Computed values

According to PBEsol, CuCd2InS4 (I-42m) has a density of 4.87 g/cm³ and an energy above competing phases of 10 meV/atom.
At the r²SCAN+rVV10 level, zinc-blende GaAs (F-43m) shows a density of 5.34 g/cm³, an energy above competing phases of -441 meV/atom and a cohesive energy of 3.49 eV/atom. Measurements on GaAs (F-43m) find a density of 5.32 g/cm³ (semi-insulating) and a cohesive energy of 3.26 eV per atom (printed per chemical bond, four bonds per atom pair).
At the r2SCAN level, zinc-blende MgSe (F-43m) shows a density of 3.26 g/cm³, an energy above competing phases of 5 meV/atom and a cohesive energy of 3.59 eV/atom. In experiments on MgSe (phase not stated), the density is 4.21 g/cm³ and the cohesive energy is 662 kJ/mol, or 3.43 eV per atom (heats of formation).
According to r2SCAN, LaGeSbO6 (P312) has a density of 5.97 g/cm³, an energy above competing phases of -37 meV/atom and a cohesive energy of 5.41 eV/atom.